Q: What does r2SCAN give for YPtAl4Ge2 [R-3m]?
A: The intensity reflection coefficient at 450 nm is 51 %, the intensity reflection coefficient at 550 nm is 52 %, the intensity reflection coefficient at 633 nm is 51 % and the intensity reflection coefficient at 650 nm is 51 %.

Task: estimate the r2SCAN+rVV10 result for Ag3Bi3SnSe8 [R-3m].
Answer: intensity reflection coefficient at 450 nm 60 %, intensity reflection coefficient at 550 nm 55 %, intensity reflection coefficient at 633 nm 51 % and intensity reflection coefficient at 650 nm 50 %

Task: estimate the r2SCAN result for CaIrZnGa [Cmc2_1].
Answer: intensity reflection coefficient at 450 nm 54 %, intensity reflection coefficient at 550 nm 58 %, intensity reflection coefficient at 633 nm 61 % and intensity reflection coefficient at 650 nm 61 %

Task: estimate the r2SCAN result for Y2RhAu [P4/mmm].
Answer: intensity reflection coefficient at 450 nm 40 %, intensity reflection coefficient at 550 nm 42 %, intensity reflection coefficient at 633 nm 54 % and intensity reflection coefficient at 650 nm 56 %

Task: estimate the r2SCAN result for Ca3Ir2Si4 [C2/m].
Answer: intensity reflection coefficient at 450 nm 41 %, intensity reflection coefficient at 550 nm 44 %, intensity reflection coefficient at 633 nm 42 % and intensity reflection coefficient at 650 nm 42 %

Task: estimate the r2SCAN result for Y2Pt4Ga5 [Fmmm].
Answer: intensity reflection coefficient at 450 nm 44 %, intensity reflection coefficient at 550 nm 49 %, intensity reflection coefficient at 633 nm 53 % and intensity reflection coefficient at 650 nm 54 %

Q: What does r2SCAN give for ScZr2Sb [Cmcm]?
A: The intensity reflection coefficient at 450 nm is 45 %, the intensity reflection coefficient at 550 nm is 47 %, the intensity reflection coefficient at 633 nm is 46 % and the intensity reflection coefficient at 650 nm is 48 %.

Q: What does r2SCAN give for SrMgSn2 [P4/mmm]?
A: The intensity reflection coefficient at 450 nm is 63 %, the intensity reflection coefficient at 550 nm is 67 %, the intensity reflection coefficient at 633 nm is 71 % and the intensity reflection coefficient at 650 nm is 72 %.

Task: estimate the r2SCAN result for WRh2Pt [Ama2].
Answer: intensity reflection coefficient at 450 nm 65 %, intensity reflection coefficient at 550 nm 62 %, intensity reflection coefficient at 633 nm 61 % and intensity reflection coefficient at 650 nm 61 %

Q: What does r2SCAN give for MoNi4 [I4/m]?
A: The intensity reflection coefficient at 450 nm is 69 %, the intensity reflection coefficient at 550 nm is 69 %, the intensity reflection coefficient at 633 nm is 67 % and the intensity reflection coefficient at 650 nm is 66 %.

Q: What does r2SCAN give for La2Pt8As [Amm2]?
A: The intensity reflection coefficient at 450 nm is 53 %, the intensity reflection coefficient at 550 nm is 57 %, the intensity reflection coefficient at 633 nm is 60 % and the intensity reflection coefficient at 650 nm is 60 %.

Q: What does r2SCAN give for FeCo2GaN [P4/mmm]?
A: The intensity reflection coefficient at 450 nm is 42 %, the intensity reflection coefficient at 550 nm is 50 %, the intensity reflection coefficient at 633 nm is 48 % and the intensity reflection coefficient at 650 nm is 49 %.

Task: estimate the r2SCAN result for Sc6MgTe2 [P-62m].
Answer: intensity reflection coefficient at 450 nm 42 %, intensity reflection coefficient at 550 nm 42 %, intensity reflection coefficient at 633 nm 49 % and intensity reflection coefficient at 650 nm 51 %

Task: estimate the r2SCAN result for Ta2Nb3Al [Cmmm].
Answer: intensity reflection coefficient at 450 nm 50 %, intensity reflection coefficient at 550 nm 61 %, intensity reflection coefficient at 633 nm 63 % and intensity reflection coefficient at 650 nm 64 %

Q: What does r2SCAN give for LaY2Pd2AgIn3 [Amm2]?
A: The intensity reflection coefficient at 450 nm is 52 %, the intensity reflection coefficient at 550 nm is 52 %, the intensity reflection coefficient at 633 nm is 54 % and the intensity reflection coefficient at 650 nm is 54 %.

Q: What does r2SCAN give for ScPtSn [P-62c]?
A: The intensity reflection coefficient at 450 nm is 52 %, the intensity reflection coefficient at 550 nm is 52 %, the intensity reflection coefficient at 633 nm is 52 % and the intensity reflection coefficient at 650 nm is 53 %.

Q: What does r2SCAN give for Ca2Ag2In [P4/mbm]?
A: The intensity reflection coefficient at 450 nm is 58 %, the intensity reflection coefficient at 550 nm is 66 %, the intensity reflection coefficient at 633 nm is 64 % and the intensity reflection coefficient at 650 nm is 66 %.

Q: What does r2SCAN give for BaSrCa2Pt [P4/mmm]?
A: The intensity reflection coefficient at 450 nm is 37 %, the intensity reflection coefficient at 550 nm is 56 %, the intensity reflection coefficient at 633 nm is 62 % and the intensity reflection coefficient at 650 nm is 64 %.

Task: estimate the r2SCAN result for copper aluminium diselenide [R3m].
Answer: intensity reflection coefficient at 450 nm 27 %, intensity reflection coefficient at 550 nm 26 %, intensity reflection coefficient at 633 nm 27 % and intensity reflection coefficient at 650 nm 26 %

Q: What does r2SCAN+rVV10 give for Sr2LaIr [Amm2]?
A: The intensity reflection coefficient at 450 nm is 50 %, the intensity reflection coefficient at 550 nm is 53 %, the intensity reflection coefficient at 633 nm is 55 % and the intensity reflection coefficient at 650 nm is 54 %.

Q: What does r2SCAN give for SrRhZn [P4/nmm]?
A: The intensity reflection coefficient at 450 nm is 49 %, the intensity reflection coefficient at 550 nm is 48 %, the intensity reflection coefficient at 633 nm is 40 % and the intensity reflection coefficient at 650 nm is 40 %.

Q: What does r2SCAN give for Ca3LaMg8 [R3m]?
A: The intensity reflection coefficient at 450 nm is 51 %, the intensity reflection coefficient at 550 nm is 75 %, the intensity reflection coefficient at 633 nm is 78 % and the intensity reflection coefficient at 650 nm is 78 %.

Q: What does r2SCAN+rVV10 give for La6AsP3S2 [C2/m]?
A: The intensity reflection coefficient at 450 nm is 28 %, the intensity reflection coefficient at 550 nm is 28 %, the intensity reflection coefficient at 633 nm is 25 % and the intensity reflection coefficient at 650 nm is 24 %.

Task: estimate the r2SCAN result for Y2NiAuAl6 [P4mm].
Answer: intensity reflection coefficient at 450 nm 55 %, intensity reflection coefficient at 550 nm 57 %, intensity reflection coefficient at 633 nm 57 % and intensity reflection coefficient at 650 nm 58 %

Task: estimate the r2SCAN result for CaMg7 [P-6m2].
Answer: intensity reflection coefficient at 450 nm 84 %, intensity reflection coefficient at 550 nm 89 %, intensity reflection coefficient at 633 nm 90 % and intensity reflection coefficient at 650 nm 90 %

Q: What does r2SCAN give for TbNi12B6 [R-3m]?
A: The intensity reflection coefficient at 450 nm is 47 %, the intensity reflection coefficient at 550 nm is 54 %, the intensity reflection coefficient at 633 nm is 58 % and the intensity reflection coefficient at 650 nm is 59 %.

Q: What does r2SCAN give for AgZn8 [I4/mmm]?
A: The intensity reflection coefficient at 450 nm is 81 %, the intensity reflection coefficient at 550 nm is 89 %, the intensity reflection coefficient at 633 nm is 90 % and the intensity reflection coefficient at 650 nm is 90 %.

Task: estimate the r2SCAN result for La2Sn [I4/mmm].
Answer: intensity reflection coefficient at 450 nm 57 %, intensity reflection coefficient at 550 nm 54 %, intensity reflection coefficient at 633 nm 55 % and intensity reflection coefficient at 650 nm 55 %

Task: estimate the r2SCAN result for LaBi2F11 [Ibam].
Answer: intensity reflection coefficient at 450 nm 6 %, intensity reflection coefficient at 550 nm 4 %, intensity reflection coefficient at 633 nm 2 % and intensity reflection coefficient at 650 nm 3 %

Q: What does r2SCAN give for YPd5As2 [Immm]?
A: The intensity reflection coefficient at 450 nm is 42 %, the intensity reflection coefficient at 550 nm is 48 %, the intensity reflection coefficient at 633 nm is 53 % and the intensity reflection coefficient at 650 nm is 54 %.

Q: What does r2SCAN give for Sr2Ru2P2N [C2/m]?
A: The intensity reflection coefficient at 450 nm is 41 %, the intensity reflection coefficient at 550 nm is 45 %, the intensity reflection coefficient at 633 nm is 46 % and the intensity reflection coefficient at 650 nm is 46 %.

Q: What does r2SCAN+rVV10 give for Y6Rh2AsTe3 [C2/m]?
A: The intensity reflection coefficient at 450 nm is 41 %, the intensity reflection coefficient at 550 nm is 40 %, the intensity reflection coefficient at 633 nm is 36 % and the intensity reflection coefficient at 650 nm is 37 %.